DFT results

## anatase O₂Ti (space group I4₁/amd), substitutional Al impurity at the Ti site, charge +1, spin 1, about Cs symmetry, nucleus: O with 1 Al at 1.87 Å and 2 Ti at 1.88 to 2.04 Å, 2.65 Å from the atom with the most spin, mean of 2 alike
r2SCAN on HSE06 geometries results
remark: a lower, rearranged state exists; in a test radical the isotropic part was over 25% off the all-electron value
isotropic hyperfine parameter a for ¹⁷O: -6.91 MHz
oxygen-17 anisotropic hyperfine constant b, defined by A∥ = a + 2b: -4.34 MHz

## gas-phase ligand exchange Cu(iPr-amd) + SiH3N(CH3)2 → Cu(N(CH3)2) + SiH3N(C(CH3)(NCH(CH3)2))(CH(CH3)2), iPr-amd: N,N'-diisopropylacetamidinate
ωB97X-D3(BJ) results
entropy change of the reaction at 298 K and 1 bar: -8.7 J/(mol K)
ZPE correction to ΔH_rxn: 1.9 kJ/mol

## α-quartz O₂Si, complex of Na in an interstitial position and a substitutional S impurity at the O site, charge -1
r2SCAN results
Bader charge on a single O atom at 1.8 Å from the defect centre: -1.65 e
Bader charge on a single O atom at 2.0 Å from the defect centre: -1.64 e
Bader charge on a single Si atom at 2.0 Å from the defect centre: 1.95 e
Bader charge on a single O atom at 2.2 Å from the defect centre: -1.64 e
Bader charge on a single Si atom at 3.1 Å from the defect centre: 3.11 e
Bader charge on a single O atom at 3.2 Å from the defect centre: -1.64 e

## gas-phase electron-impact dissociative ionization CClI₂ + e⁻ → I⁺ + CClI + 2e⁻
CCSD(T)//ωB97X-D3(BJ) results
remark: not checked against measurements
0 K thermochemical limit for the reaction: 11.95 eV

## surface reaction SiH₄_ads → SiH₃_ads + H_ads on Ru(0001) with 7.9 × 10¹⁴ cm⁻² of preadsorbed O, 1.02 nm² cell
harmonic transition-state theory on r2SCAN+rVV10//rev-vdW-DF2 results
remark: the same calculation in rev-vdW-DF2 missed its lab check on clean surfaces' barriers
log10 of the reverse rate constant in s⁻¹ at 300 °C, per site at unit coverages: 13.1
log10 of the unblocked reaction probability per gas-surface encounter at 300 °C (no blocking by the layer): 0.0

## scandium-doped Hf₀.₅Zr₀.₅O₂ in the polar Pca2_1 phase, Sc on 6.25% of cation sites with compensating V_O on 1.56% of O sites, (001) film at +3% biaxial strain, one quasi-random Hf15Zr15Sc2O63 cell, single domain, axis 1 the long one and 3 along the polarization as counted from fluorite
r2SCAN+rVV10 results
remark: not checked against measurements
second-order elastic constant C11: 171 GPa
second-order elastic constant C22: 340 GPa
second-order elastic constant C33: 335 GPa
second-order elastic constant C23: 98 GPa
second-order elastic constant C13: 48 GPa
second-order elastic constant C12: 33 GPa

## N on O's site in amorphous InGaZnO4, at an O site originally bonded to Zn at 1.97 Å, Ga at 2.01 Å, In at 2.11 Å, In at 2.54 Å, Fermi level at the conduction band minimum, against ½N2 and ½O2
r2SCAN results
remark: a learned potential made the glass; not checked against measurements, and a related check on crystals missed; one site in one model
ΔE_f (charge +1): 5.67 eV
ΔE_f (charge -1): 4.33 eV

## AlAu (space group P2₁/m), Cl in an interstitial position, cell with β = 92°
r2SCAN results
remark: not checked against measurements; a host atom left its site as it relaxed; may depend on the cell's size
relative formation energy of Cl (most stable site = 0) under extreme Au-rich conditions, at which a native defect forms at no energy cost: 1.39 eV
relative formation energy of Cl (most stable site = 0) under extreme Al-rich conditions, at which a native defect forms at no energy cost: 2.36 eV
ΔE_f relative to the most stable Cl site (midpoint chemical potentials): 1.87 eV

## initially bare NiAl(110), after adsorbing 8.7 Cl per nm², removal of one surface atom as AlCl3(g), 0.92 nm² cell
RPBE//r2SCAN+rVV10 results
remark: not checked against measurements; an upper bound
energy required for removal at the least strongly held site found, any ligands being taken from the surface: 0.86 eV

## Al₂La₅Ru₃ (space group I2₁3), r2SCAN structure
LAK results
⟨v_F⟩: 2.56 ×10⁵ m/s

## CH₃NCH₂ on a NiSi(010) surface terminated by both Ni and Si atoms (indexed with b < a < c)
r2SCAN+rVV10//rev-vdW-DF2 results
remark: the same calculation in rev-vdW-DF2 missed its lab check on binding energies
harmonic free energy of adsorption at 10 Pa and 200 °C: -1.42 eV
harmonic free energy of adsorption at 10 Pa and 300 °C: -1.14 eV
harmonic free energy of adsorption at 10 Pa and 400 °C: -0.87 eV

## gaseous SnCl2(NMe2), name: dichloro(dimethylamido)tin
binary-encounter-Bethe (BEB) theory on Hartree-Fock orbitals with an ωB97M-V threshold results
remark: not checked against measurements; its ionization threshold is unsure
total ionization cross section at an incident electron energy of 10 eV: 0.299 Å²
total ionization cross section at an incident electron energy of 12 eV: 0.954 Å²
total ionization cross section at an incident electron energy of 15 eV: 3.20 Å²
total ionization cross section at an incident electron energy of 20 eV: 7.16 Å²
total ionization cross section at an incident electron energy of 30 eV: 12.7 Å²
total ionization cross section at an incident electron energy of 50 eV: 16.9 Å²

## the aqueous equilibrium [Zr(OH)4(H2O)2] + C3H6O3 ⇌ [Zr(C3H4O3)(OH)2(H2O)3] + H2O, ligand, in any protonation state: L-lactate
r2SCAN-D4/SMD//B3LYP-D4 with 12 explicit outer waters results
remark: not checked against measurements, and ωB97M-V/SMD's mean absolute error on binding constants is 1.8 log units
logarithmic equilibrium constant log K at 25 °C: 8.8

## hydrolytic cleavage of the silicon–oxygen bond of the SiO₂ model compound SiF₃-OSiH₃ by H2O in an aqueous medium, 3 further explicit waters, in pure water, associative path
ωB97M-V/SMD//B3LYP-D4 results
remark: this method missed its lab check
gas-phase electronic contribution to ΔG‡ at 25 °C: 6.2 kJ/mol
continuum solvation contribution to ΔG‡ at 25 °C: -18.3 kJ/mol
ZPE correction to the activation free energy at 25 °C: 0.3 kJ/mol
thermal enthalpy component of the free energy barrier at 25 °C: 2.4 kJ/mol
−TΔS contribution to ΔG‡ at 25 °C: 37.5 kJ/mol

## B₂Co₃Zr (space group R-3m), r2SCAN structure
r2SCAN results
ballistic-limit conductance per cross-sectional area, current crossing the (0001) plane: 0.629 ×10¹⁵ S/m²
ballistic-limit conductance per cross-sectional area, current crossing the (10-10) plane: 0.296 ×10¹⁵ S/m²
ballistic-limit conductance per cross-sectional area, current crossing the (11-20) plane: 0.295 ×10¹⁵ S/m²
ballistic-limit conductance per cross-sectional area, current crossing the (10-11) plane: 0.477 ×10¹⁵ S/m²

## a-InGaZnO (In:Ga:Zn = 5:1:3), O atom (bonded to 3 In; 3.42 Å from the defect) at an O vacancy (charge 0; the missing O was bonded to 3 In and 1 Zn; nearest metals In at 1.7 Å, In at 1.9 Å, Zn at 2.2 Å, In at 2.7 Å and In at 3.5 Å)
HSE06 on r2SCAN geometries results
remark: such values missed their lab check; a learned potential made the glass
electric quadrupole coupling constant C_Q of the O-17 nucleus: 5.07 MHz